Simulation summary

LiH in Fm-3m; r2SCAN; volumetric mass density 0.82 g/cc; energy above the convex hull of competing phases -126 meV atom⁻¹; cohesive energy Ec 2.42 eV per atom [measured: density = 0.775 g/cm³ (single crystal, 298 K, 7Li isotope), cohesive energy = 112.1 kcal/mol]